{"formula": "an extra F atom in amorphous W36Si14N50", "case": "in one cell, at the most stable site, with nearby atoms Si 1.62, Si 2.47, N 2.53 Å away", "xc": "r2SCAN", "remark": "a most stable site has a host atom moved to another place, and a lower one may have been missed; a learned potential made the glass", "F Bader charge [e]": -0.89, "F partial volume (approx.) [Å3]": 5.1, "maximum host-atom displacement (N atom) [Å]": 2.94}
{"formula": "surface-hydroxylated m-HfO2(-111) (2.3 OH_t and 2.3 OH_br per nm²)", "case": "F atom (bonded to Ta, and to Hf of the surface; F-Ta 2.05 Å, F-surface Hf 2.13 Å) of intact adsorbed TaF5, adsorbed at an areal density of 0.76/nm²", "xc": "r2SCAN on r2SCAN+rVV10 geometries", "remark": "partly dissociated, with a bond stretched by over 18%; a bond of the surface opens", "atoms-in-molecules (AIM) charge on F in the ground state [e]": -0.72, "Bader atomic charge q(F) in the core-hole final state, hole charge counted [e]": 0.00, "Bader electrons gained by the adsorbate upon core-hole creation (overestimates the charge transfer)": 0.25}
{"formula": "clean β-Si3N4(0001) surface", "case": "F atom (bonded to S; one of 5 alike) of intact adsorbed SF6, adsorbed at an areal density of 0.67/nm²", "xc": "r2SCAN on r2SCAN+rVV10 geometries", "remark": "the surface is metastable, as it has a lower form; at best metastable, as a reacted form is lower; less sure, as electrons probably drifted into a level that the hole pulls down", "Bader atomic charge q(F) in the core-hole final state, hole charge counted [e]": 0.03, "Bader electrons gained by the adsorbate upon core-hole creation (overestimates the charge transfer)": 0.48}
{"formula": "fluorinated anatase TiO2 (101), terminal F density 5.2 nm⁻², bridging F density 5.2 nm⁻²", "case": "surface F atom (bonded to Mo of the adsorbate; 0.4 Å above the adsorbate-free surface's top heavy atom) beside reacted MoO2Cl2 (turned into Cl2FMoO2 (with F from the slab, on F and Ti)), adsorbed at an areal density of 0.86/nm²", "xc": "r2SCAN on r2SCAN+rVV10 geometries", "remark": "other products may be lower", "atoms-in-molecules (AIM) charge on F in the ground state [e]": -0.58, "Bader atomic charge q(F) in the core-hole final state, hole charge counted [e]": 0.03}
{"formula": "TiN(100) (clean surface)", "case": "F atom (bonded to Ti of the surface) of reacted CF (split into C (on N and Ti) and F (on Ti)), adsorbed at an areal density of 0.86/nm²", "xc": "r2SCAN on r2SCAN+rVV10 geometries", "remark": "other products may be lower", "atoms-in-molecules (AIM) charge on F in the ground state [e]": -0.69, "Bader atomic charge q(F) in the core-hole final state, hole charge counted [e]": 0.00, "Bader electrons gained by the adsorbate upon core-hole creation (overestimates the charge transfer)": 0.36}
{"formula": "bare α-Al2O3(0001)", "case": "F atom (in F4W; bonded to W; one of 2 alike) of the adsorbed product of the step WF5* → WF4* + F* (earlier: WF6 dissociates at its bond to F), coverage 0.73 per nm²", "xc": "r2SCAN on r2SCAN+rVV10 geometries", "remark": "the product may have lower forms", "atoms-in-molecules (AIM) charge on F in the ground state [e]": -0.58, "max–min spread in initial-state F 1s chemical shifts among like atoms [eV]": 0.12}
{"formula": "fluorinated bixbyite In2O3(111), with 3.4 bridging F per nm²", "case": "F atom (in C5HF6O2; bonded to C; one of 6 alike) of reacted hexafluoroacetylacetone (enol) (split into C5HF6O2 (on In) and H (on O)), coverage 0.56 per nm²", "xc": "r2SCAN on r2SCAN+rVV10 geometries", "remark": "other products may be lower", "atoms-in-molecules (AIM) charge on F in the ground state [e]": -0.67, "Bader atomic charge q(F) in the core-hole final state, hole charge counted [e]": 0.06, "Bader electrons gained by the adsorbate upon core-hole creation (overestimates the charge transfer)": 0.09, "max–min spread in initial-state F 1s chemical shifts among like atoms [eV]": 0.52}
{"formula": "ordered Hf0.5Zr0.5O2", "sg": "No. 7", "case": "defect pair of a F atom occupying an O lattice site and a Sc atom occupying a Hf lattice site (FO–ScHf), polar orthorhombic phase, Hf and Zr in alternate (001) planes, charge -2, on the O site with 2 Zr at 2.04 to 2.16 Å and 1 Hf at 2.13 Å, atom: F with 2 Zr at 2.20 to 2.25 Å, 1 Sc at 2.27 Å and 6 O at 2.53 to 2.83 Å, part of the defect", "xc": "r2SCAN", "QTAIM atomic charge of F in the ground state [e]": -0.82}
{"formula": "CoSi2(111) (bare, Si-Co-Si termination)", "case": "F atom (bonded to Ta; one of 3 alike) of intact adsorbed TaF5, adsorbed at an areal density of 0.91/nm²", "xc": "r2SCAN on r2SCAN+rVV10 geometries", "remark": "partly dissociated, with a bond stretched by over 18%", "atoms-in-molecules (AIM) charge on F in the ground state [e]": -0.62, "Bader atomic charge q(F) in the core-hole final state, hole charge counted [e]": 0.03, "Bader electrons gained by the adsorbate upon core-hole creation (overestimates the charge transfer)": 0.68, "max–min spread in initial-state F 1s chemical shifts among like atoms [eV]": 0.18}